Calculations on a surface C atom (bonded to 3 H, and to C of the adsorbate; 1.6 Å above the adsorbate-free surface's top heavy atom) beside reacted AlMe3 (split into C2H6Al (on O) and C2H6 (with CH3 from the slab, with no bond to the surface)) on (101) face of alpha-cristobalite (SiO2) bearing 4.9 OCH3 groups per square nanometer (coverage 0.61 per nm²) with r²SCAN ΔSCF on r²SCAN+rVV10 geometries (remark: its lab check passed, but had no case like this; other products may be lower) yield a core-level C 1s binding energy (from the vacuum level of the adsorbate-free surface, calibrated to one measured line) of 289.44 eV.